DFT results

Formula, Symmetry, Method, Result, experiment
As2S3, Pmn21, DFT-HSE06, calculated smallest direct gap 3.05 eV, "As2S3 (phase not stated): smallest direct gap = 2.9 eV (single crystal, optical absorption and reflectivity)"
SnMgK2, Cmcm, DFT-HSE06, calculated smallest direct gap 0.25 eV; calculated band gap including spin-orbit coupling 0.14 eV, -